Computed values

We ran r2SCAN+SOC on CaAl2C2 (P-3m1) and found that its average volume per atom is 13 A^3/atom.

When Ti3WAl2 (P4/mmm) is calculated with DFT-HSE06, the average volume per atom is 16 A^3/atom.

We ran BEEF-vdW on Ba3Au2Zn2As4 (P-3m1) (+3% strain applied along the [1-100] axis) and found that its average volume per atom is 28 A^3/atom.

We ran PET-MAD-S 1.6 (machine-learned potential) on Fr3CsBr4I4 (Amm2) and found that its average volume per atom is 49 A^3/atom.